Computed values

At the r2SCAN+rVV10 level, a free-standing (101) film of 4 cation layers cut from anatase (I41/amd) TiO2 (2×1 cell, with 2 NH3 taken up on each face per 39 Å² cell) (remark: not checked against measurements) shows a longitudinal surface stress along the 7.55 Å edge of the surface cell (negative if compressive) of 1.67 N/m, a transverse surface stress (90° to the 7.55 Å cell axis, tensile > 0) of 2.15 N/m and a magnitude of the surface shear stress along the 7.55 Å cell edge of 0.02 N/m.